Computed values

Crystal & Space group & System & Theory & Remark & Result & observed \\
\hline
stibnite antimony sulfide & - & under biaxial strain of -1.5% in the (100) plane & HSE06+D3(BJ) & - & computed smallest direct gap 1.927 eV & unstrained Sb2S3 (Pnma): smallest direct gap = 1.72 eV (single crystal, optical absorption) \\
CsGeSbCl$_6$ & P312 & - & r²SCAN+D3(BJ) & doubtful: it includes the strain energy of another functional's geometry & ΔE$_f$ -1.3 eV/atom & - \\
carbon diselenide & P4$_2$/mnm & P41212 before optimization & optB88-vdW & - & ΔE$_f$ 0.7 eV/atom & - \\
BaVNiP$_2$ & I$\bar{4}$m2 & under biaxial strain of +2% in the (001) plane & MACE-MPA-0 (machine-learned potential) & - & volume per atom 20 Å3/atom & - \\
B$_7$NAs$_6$ & I$\bar{4}$m2 & - & r2SCAN meta-GGA & - & CBM effective mass 0.32 m0 & - \\
NaCl-type uranium monobismuthide & - & - & DFT-LDA & - & average DOS within approximately ±0.2 eV of the Fermi level 4.411 states/eV per atom; ⟨v$_F$⟩ 0.751 10⁵ m/s; near-E$_F$ spin polarization 89.17 %; polycrystalline shear modulus in the Voigt-Reuss-Hill approximation 25.40 GPa; E$_{VRH}$ 68.64 GPa; C$_{11}$ 216.6 GPa & - \\
C$_8$H$_{20}$Cl$_4$Se$_2$Sn & P2$_1$/c & 1 GPa & HSE06+D3(BJ) & - & computed smallest direct gap 3.712 eV & - \\
YSc$_2$Se$_3$ & P$\bar{3}$m1 & - & MACE-MPA-0 (machine-learned potential) & - & bulk modulus K 72 GPa & - \\